Computed values

crystal; case; method; remark; BH [GPa]; Hill-averaged shear modulus [GPa]
polar orthorhombic (Pca21) Hf0.5Zr0.5O2 with Pr on 6.25% of the cation sites and compensating vacancies on 1.56% of the O sites; stress-free, one quasi-random Hf15Zr15Pr2O63 cell; GGA-PBEsol; not checked against measurements; 200; 97
polar orthorhombic (Pca21) HfO2 with Y on 6.25% of the cation sites, Ce on 3.12% of the cation sites and compensating vacancies on 1.56% of the O sites; stress-free, one quasi-random Hf29Y2CeO63 cell; GGA-PBEsol; not checked against measurements; 211; 101